Calculated properties

C6F8O4 [P-1], +3% uniaxial strain along [100] by B3PW91 => computed bandgap energy 4.83 eV
Bi2 Hg1 Sn1 [Fm3̄m, No. 225], at 4.5 GPa by rev-vdW-DF2 (remark: doubtful) => density of states within about 0.2 eV of the Fermi energy 0.632 states/eV per atom, average electron speed at the Fermi level 8.692 10⁵ m/s
Co2 Hf3 Ni3 [P6̄2m, No. 189] by MS-B86bl => density of states within about 0.2 eV of the Fermi energy 0.678 states/eV per atom
Hf1 S4 V1 [I4̄, No. 82], spins alternating (001) planes by PBEsol => magnetic moment per atom 0.00 μ_B/atom
α-Ga₂O₃ [R3̄c, No. 167], +2.4% biaxial strain in the (10-10) plane by AK13 => computed lowest direct bandgap 3.606 eV [experiment: unstrained Ga2O3 (α (corundum), R-3c): smallest direct gap = 5.3 eV]
CuTiNS [R-3m] by r2SCAN => volumetric mass density 5.118 g/cm^3, ⟨dNN⟩ 2.131 Å, unit-cell parameter a 3.500 Å, length of lattice vector c 28.90 Å, mean bond length between the Ti site and its 4 nearest neighbours 2.031 Å
Ag1 Al1 Ge1 O4 [I4̄, No. 82], I-4 order with 33% unlike pairs by MACE-MPA-0 (machine-learned potential) => C44 22.60 GPa, maximum zone-centre phonon frequency ω_max of the modelled cell 853.0 cm⁻¹, energy difference ΔE with respect to the I4̄ arrangement having 100% dissimilar-atom pairs 46.67 meV atom⁻¹, Poisson's ratio (Hill) 0.325, longitudinal sound speed in the polycrystalline material 4.412 km s⁻¹, polycrystalline transverse sound velocity 2.249 km s⁻¹
Ga1 Hg2 Na1 S4 [I4̄2m, No. 121], +1.5% biaxial strain in the (001) plane by HSE06 => strain component in the direction normal to (001) -2.583 %
ordered Cd₀.₂₅Zn₀.₅Hg₀.₂₅S [I4̄, No. 82] by Stillinger-Weber (force field) => C44 32.91 GPa, Poisson's ratio (Hill) 0.329, longitudinal sound speed in the polycrystalline material 4.573 km s⁻¹, polycrystalline transverse sound velocity 2.308 km s⁻¹, ΘD (elastic) 273.8 K
Bi2 O6 Sr1 Ti1 [R3, No. 146] by LDA+U => average electron effective mass 0.83 m_0
Fe1 Pd6 Pt2 [C2/m, No. 12], +4.5% shear strain between [001] and [010] by PBEsol+SOC => density of states within about 0.2 eV of the Fermi energy 1.092 states/eV per atom, largest single-site spin moment (m_max) 3.256 μB, maximum magnitude of the site-projected orbital moment 0.057 μB
ZnIn2GeAs4 [I-42m] by r2SCAN => formation energy from the elements -0.29 eV/atom
In3 Ti5 [Cmmm, No. 65] by HSE06 => average volume per atom 18.5 Å³/atom
Ac2 Li1 Os1 Se6 [Fm3̄m, No. 225] by TPSS => computed bandgap energy 0.00 eV
Cd1 O6 Se1 Sr2 [Fm3̄m, No. 225] by SCAN => average electron effective mass 0.23 m_0
Sc4SnSe3 [Cmmm] by r2SCAN => bulk modulus B 78 GPa